r2SCAN predicts that AuS [P2$_{1}$/c] has a mean atomic volume of 20.8 Å3/atom.
PET-OMat-S (machine-learned potential) predicts that PdNi2InSb [P3m1] has a mean atomic volume of 16.9 Å3/atom.
LDA gives SnP [P$\bar{3}$m1] a mean atomic volume of 23.5 Å3/atom.
r2SCAN predicts that CaAuGa6 [P4/mmm] (at 20 GPa) has a mean atomic volume of 16.1 Å3/atom.
SevenNet-0 (machine-learned potential) predicts that InHf$_{2}$N [P6$_{3}$/mmc] has a mean atomic volume of 17.1 Å3/atom.
PET-OMat-S (machine-learned potential) gives AlNiRu$_{2}$ [P4/mmm] a mean atomic volume of 12.9 Å3/atom.
PBEsol gives BiP [C2/m] (pressurized to 0.5 GPa) a mean atomic volume of 27.1 Å3/atom.
r2SCAN predicts that Cd$_{2}$CuSrF$_{8}$ [Cmmm] has a mean atomic volume of 15.4 Å3/atom.